DFT (PBEsol) predicts that the band of the antisymmetric C-H stretch of CH3 bonded to N (one mode per cell) at the reacting site after the step SiMe3(NMe2) → SiMe3* + NMe2* on bare α-Al2O3(0001) (1.4 nm² cell) (remark: such values missed their lab check in r2SCAN+rVV10; the product may have lower forms) has a harmonic wavenumber of 2986 cm-1.
r2SCAN+rVV10 gives the band of the symmetric Si-Cl stretch of Cl bonded to Si (mixed with the motion of the slab's own bonds; skeletal bend at Si bonded to three Cl and O; one mode per cell) at the reacting site after the step O-H* + Si(nPr)Cl3 → O-SiCl3* + C3H8 on hydroxylated (101) face of α-cristobalite SiO2 with 4.9 OH nm⁻² present as single silanols (slab model with a cell area of 1.6 nm²) (remark: such values missed their lab check in r2SCAN+rVV10; the product may have lower forms; less sure, as it couples to atoms that were held) a harmonic wavenumber of 456 cm-1 and a harmonic wavenumber with D in place of H of 455 cm-1.